First-principles data

Q: What does DFT-PBEsol give for MnFe2Ni4Ga in Amm2?
A: The Poisson's ratio (Voigt–Reuss–Hill average) is 0.321, the speed of sound (longitudinal, polycrystalline) is 5.548 km s⁻¹, the speed of sound (shear waves, polycrystal) is 2.848 km s⁻¹ and the ΘD (elastic) is 424.5 K.

Q: What does MACE-MPA-0 (machine-learned potential) give for Cr3Si-type Ta3Pt?
A: The Poisson's ratio (Voigt–Reuss–Hill average) is 0.345, the speed of sound (longitudinal, polycrystalline) is 4.982 km s⁻¹, the speed of sound (shear waves, polycrystal) is 2.421 km s⁻¹ and the ΘD (elastic) is 314.5 K.

Q: What does DFT-r2SCAN give for Gd3Ag3Si2Ge in P-62m?
A: The Poisson's ratio (Voigt–Reuss–Hill average) is 0.251, the speed of sound (longitudinal, polycrystalline) is 4.405 km s⁻¹, the speed of sound (shear waves, polycrystal) is 2.541 km s⁻¹ and the ΘD (elastic) is 305.9 K.

Q: What does WC give for V3Te in Pm-3n?
A: The Poisson's ratio (Voigt–Reuss–Hill average) is 0.272, the speed of sound (longitudinal, polycrystalline) is 6.362 km s⁻¹, the speed of sound (shear waves, polycrystal) is 3.561 km s⁻¹ and the ΘD (elastic) is 483.0 K.

Q: What does DFT-PBEsol give for Ca9TeSe2C9 in P-62m?
A: The Poisson's ratio (Voigt–Reuss–Hill average) is 0.301, the speed of sound (longitudinal, polycrystalline) is 5.603 km s⁻¹, the speed of sound (shear waves, polycrystal) is 2.991 km s⁻¹ and the ΘD (elastic) is 372.7 K.

Q: What does DFT-HSE06 give for CsRbMgI4 in I4mm (remark: doubtful: two programs disagree under PBEsol)?
A: The Poisson's ratio (Voigt–Reuss–Hill average) is 0.309, the speed of sound (shear waves, polycrystal) is 1.163 km s⁻¹ and the ΘD (elastic) is 108.3 K.

Q: What does SevenNet-l3i5 (machine-learned potential) give for Y6Lu2O in Fm-3m?
A: The Poisson's ratio (Voigt–Reuss–Hill average) is 0.402, the speed of sound (longitudinal, polycrystalline) is 3.220 km s⁻¹, the speed of sound (shear waves, polycrystal) is 1.303 km s⁻¹ and the ΘD (elastic) is 144.8 K.

Q: What does DFT-PBEsol give for Cs3IrH6 in Fm-3m?
A: The Poisson's ratio (Voigt–Reuss–Hill average) is 0.270, the speed of sound (longitudinal, polycrystalline) is 2.729 km s⁻¹, the speed of sound (shear waves, polycrystal) is 1.532 km s⁻¹ and the ΘD (elastic) is 193.7 K.

Q: What does DFT-PBEsol give for Sr3GeO in Imma (remark: doubtful)?
A: The Poisson's ratio (Voigt–Reuss–Hill average) is 0.333, the speed of sound (longitudinal, polycrystalline) is 4.012 km s⁻¹, the speed of sound (shear waves, polycrystal) is 2.008 km s⁻¹ and the ΘD (elastic) is 228.8 K.

Task: estimate the DFT-PBEsol result for Np4AsP3 in Im-3m.
Answer: Poisson's ratio (Voigt–Reuss–Hill average) 0.382, speed of sound (longitudinal, polycrystalline) 3.534 km s⁻¹, speed of sound (shear waves, polycrystal) 1.547 km s⁻¹ and ΘD (elastic) 195.3 K

Task: estimate the DFT-PBEsol result for Y6Al2C in Fm-3m.
Answer: Poisson's ratio (Voigt–Reuss–Hill average) 0.209, speed of sound (longitudinal, polycrystalline) 5.229 km s⁻¹, speed of sound (shear waves, polycrystal) 3.171 km s⁻¹ and ΘD (elastic) 359.2 K

Task: estimate the DFT-PBEsol result for Pd3Cu in Pm-3m.
Answer: Poisson's ratio (Voigt–Reuss–Hill average) 0.351, speed of sound (longitudinal, polycrystalline) 4.953 km s⁻¹, speed of sound (shear waves, polycrystal) 2.372 km s⁻¹ and ΘD (elastic) 331.0 K

Task: estimate the DFT-r2SCAN result for rock-salt LuS.
Answer: Poisson's ratio (Voigt–Reuss–Hill average) 0.305, speed of sound (longitudinal, polycrystalline) 4.463 km s⁻¹, speed of sound (shear waves, polycrystal) 2.363 km s⁻¹ and ΘD (elastic) 293.3 K

Q: What does DFT-r2SCAN give for La3AlO in Pm-3m?
A: The Poisson's ratio (Voigt–Reuss–Hill average) is 0.253, the speed of sound (longitudinal, polycrystalline) is 4.600 km s⁻¹, the speed of sound (shear waves, polycrystal) is 2.645 km s⁻¹ and the ΘD (elastic) is 297.1 K.

Task: estimate the DFT-PBEsol result for pyrochlore In2Ir2O7.
Answer: Poisson's ratio (Voigt–Reuss–Hill average) 0.304, speed of sound (longitudinal, polycrystalline) 5.828 km s⁻¹, speed of sound (shear waves, polycrystal) 3.093 km s⁻¹ and ΘD (elastic) 457.4 K

Task: estimate the DFT-PBEsol result for FeCoB2 in Amm2.
Answer: Poisson's ratio (Voigt–Reuss–Hill average) 0.302, speed of sound (longitudinal, polycrystalline) 8.253 km s⁻¹, speed of sound (shear waves, polycrystal) 4.394 km s⁻¹ and ΘD (elastic) 742.4 K

Task: estimate the DFT-PBEsol result for CdO in Fm-3m.
Answer: Poisson's ratio (Voigt–Reuss–Hill average) 0.349, speed of sound (longitudinal, polycrystalline) 5.088 km s⁻¹, speed of sound (shear waves, polycrystal) 2.451 km s⁻¹ and ΘD (elastic) 348.5 K
As measured, it has a Debye temperature of 255 K (NaCl type, 298 K, diffraction, X-ray Debye-Waller factors).

Q: What does DFT-PBEsol give for HfZr3N in Pm-3m?
A: The Poisson's ratio (Voigt–Reuss–Hill average) is 0.270, the speed of sound (longitudinal, polycrystalline) is 5.474 km s⁻¹, the speed of sound (shear waves, polycrystal) is 3.072 km s⁻¹ and the ΘD (elastic) is 386.6 K.

Task: estimate the DFT-r2SCAN result for SrAlO3 in Pm-3m.
Answer: Poisson's ratio (Voigt–Reuss–Hill average) 0.288, speed of sound (longitudinal, polycrystalline) 7.537 km s⁻¹, speed of sound (shear waves, polycrystal) 4.115 km s⁻¹ and ΘD (elastic) 615.3 K

Task: estimate the DFT-PBEsol result for Fe6Pd8CoNi in Cmmm.
Answer: Poisson's ratio (Voigt–Reuss–Hill average) 0.302, speed of sound (longitudinal, polycrystalline) 5.561 km s⁻¹, speed of sound (shear waves, polycrystal) 2.961 km s⁻¹ and ΘD (elastic) 418.0 K

Task: estimate the DFT-PBEsol result for KScTeS in C2/m.
Answer: Poisson's ratio (Voigt–Reuss–Hill average) 0.297, speed of sound (longitudinal, polycrystalline) 3.897 km s⁻¹, speed of sound (shear waves, polycrystal) 2.096 km s⁻¹ and ΘD (elastic) 231.1 K

Q: What does DFT-PBEsol give for RuCoNiCu2Al5 in Amm2?
A: The Poisson's ratio (Voigt–Reuss–Hill average) is 0.287, the speed of sound (longitudinal, polycrystalline) is 6.594 km s⁻¹, the speed of sound (shear waves, polycrystal) is 3.604 km s⁻¹, the ΘD (elastic) is 517.4 K and the spin polarisation near the Fermi level is -0.14 %.

Task: estimate the DFT-PBEsol result for La6NiSn2 in Fm-3m.
Answer: Poisson's ratio (Voigt–Reuss–Hill average) 0.253, speed of sound (longitudinal, polycrystalline) 3.306 km s⁻¹, speed of sound (shear waves, polycrystal) 1.901 km s⁻¹ and ΘD (elastic) 204.0 K

Q: What does MACE-MPA-0 (machine-learned potential) give for Hf2Ir6B in Fm-3m?
A: The Poisson's ratio (Voigt–Reuss–Hill average) is 0.292, the speed of sound (longitudinal, polycrystalline) is 5.057 km s⁻¹, the speed of sound (shear waves, polycrystal) is 2.742 km s⁻¹ and the ΘD (elastic) is 372.2 K.

Task: estimate the DFT-PBEsol result for Ca3FeO4 in Pm-3m.
Answer: Poisson's ratio (Voigt–Reuss–Hill average) 0.242, speed of sound (longitudinal, polycrystalline) 7.708 km s⁻¹, speed of sound (shear waves, polycrystal) 4.496 km s⁻¹ and ΘD (elastic) 639.7 K

Q: What does DFT-PBEsol give for Cu3Au-type SnNi3?
A: The Poisson's ratio (Voigt–Reuss–Hill average) is 0.298, the speed of sound (longitudinal, polycrystalline) is 5.586 km s⁻¹, the speed of sound (shear waves, polycrystal) is 2.998 km s⁻¹ and the ΘD (elastic) is 430.2 K.

Task: estimate the DFT-r2SCAN result for MnCoPdAu6 in Cm.
Answer: Poisson's ratio (Voigt–Reuss–Hill average) 0.398, speed of sound (longitudinal, polycrystalline) 3.508 km s⁻¹, speed of sound (shear waves, polycrystal) 1.443 km s⁻¹ and ΘD (elastic) 191.3 K

Task: estimate the DFT-PBEsol result for ordered LiGaSe0.5S1.5 in C2.
Answer: Poisson's ratio (Voigt–Reuss–Hill average) 0.312, speed of sound (longitudinal, polycrystalline) 4.669 km s⁻¹, speed of sound (shear waves, polycrystal) 2.439 km s⁻¹ and ΘD (elastic) 295.2 K

Q: What does DFT-PBEsol give for Rb2LiHgF6 in Fm-3m (remark: doubtful)?
A: The Poisson's ratio (Voigt–Reuss–Hill average) is 0.346, the speed of sound (shear waves, polycrystal) is 1.659 km s⁻¹ and the ΘD (elastic) is 224.3 K.

Task: estimate the vdW-DF result for CsBaIrH6 in F-43m.
Answer: Poisson's ratio (Voigt–Reuss–Hill average) 0.350, speed of sound (longitudinal, polycrystalline) 2.847 km s⁻¹, speed of sound (shear waves, polycrystal) 1.369 km s⁻¹ and ΘD (elastic) 177.7 K

Q: What does DFT-HSE06 give for SrCa3Pt in Pm-3m?
A: The Poisson's ratio (Voigt–Reuss–Hill average) is 0.252.

Q: What does DFT-r2SCAN give for Cr2Pd3Pt3 in Fmmm?
A: The Poisson's ratio (Voigt–Reuss–Hill average) is 0.323, the speed of sound (longitudinal, polycrystalline) is 4.592 km s⁻¹, the speed of sound (shear waves, polycrystal) is 2.350 km s⁻¹ and the ΘD (elastic) is 319.8 K.